Formula & Space group & System & Method & Result \\
\hline
InAlTe3 & P21/m, monoclinic & shear strain of +2.4% between the [010] and [001] directions & DD-RSH-CAM & theoretical energy gap 1.4 eV \\
Co2NiAl & P4/mmm & -2% uniaxial strain along [110] & PET-OMat-S (machine-learned potential) & wavenumber of the lowest-lying optical phonon at the Brillouin zone centre (negative if imaginary) 175.0 cm^-1 \\
Mg2HgZnTe4 & Pmm2, orthorhombic & - & r2SCAN+D3(BJ) & average ε∞ 7.057; static refractive index n(0) averaged over directions 2.656 \\
Ca2Pd2CoNiP4 & C222, orthorhombic & - & BEEF-vdW & average volume per atom 16 A^3/atom \\